Compound & Symmetry & Functional & States at the Fermi level [per eV per atom] \\
\hline
Pd$_2$O$_2$F$_3$ & C2/c, No. 15 & DFT (r2SCAN) & 0.19 \\
TaMnRu$_2$ & P4/mmm, No. 123 & DFT (r2SCAN) & 0.41 \\
Fe$_3$Ir & P4/mmm, No. 123 & DFT (r2SCAN) & 0.35 \\
Mn$_2$O$_3$F & Amm2, No. 38 & r²SCAN+U & 0.10 \\
YHf$_2$Cu$_6$ & P6/mmm, No. 191 & DFT (r2SCAN) & 0.59 \\
Ba$_3$Sc$_2$ZrO$_9$ & P$\bar{3}$m1, No. 164 & DFT (r2SCAN) & 0.48 \\
Zr$_2$Ru$_5$ZnSi$_2$ & P4/mbm, No. 127 & DFT (r2SCAN) & 0.48 \\
Sm$_2$Zn$_6$Ge$_3$ & P$\bar{6}$2m, No. 189 & DFT (r2SCAN) & 0.13 \\
VMnP$_2$ & Pmc2$_1$, No. 26 & DFT (r2SCAN) & 0.49 \\
Au$_2$Sn$_2$Sb & Cc, No. 9 & r²SCAN+rVV10 & 0.39 \\
Ba$_7$Al$_4$Si$_9$ & Fmm2, No. 42 & DFT (r2SCAN) & 0.32 \\
YGa$_2$Al & Cmcm, No. 63 & DFT (r2SCAN) & 0.22 \\
Ca$_4$ZnGa & P4/mmm, No. 123 & DFT (r2SCAN) & 0.70 \\
ZrWMn & Imma, No. 74 & DFT (r2SCAN) & 0.52 \\
BaLaPt$_2$Zn$_2$ & P$\bar{3}$m1, No. 164 & DFT (r2SCAN) & 0.72 \\
Zr$_3$CoIr & C2/m, No. 12 & DFT (r2SCAN) & 0.86 \\
Mn$_2$TaGe & I4/mmm, No. 139 & DFT (r2SCAN) & 0.61 \\
Y2AuIn & Fm-3m & DFT (r2SCAN) & 0.51 \\
Ca$_3$Ga$_3$Ge$_3$O$_{14}$ & P321, No. 150 & DFT (r2SCAN) & 0.32 \\
Na5V3F12 & P-62m & r²SCAN+U & 0.29 \\
CrCo$_2$Pt$_9$ & P4/mmm, No. 123 & DFT (r2SCAN) & 1.08 \\
Mg$_3$PtAg$_2$ & P4/mmm, No. 123 & DFT (r2SCAN) & 0.30 \\
ScAsS & P4/nmm & DFT (r2SCAN) & 0.076 \\
Y$_2$AlB$_2$ & Cmmm, No. 65 & DFT (r2SCAN) & 0.34 \\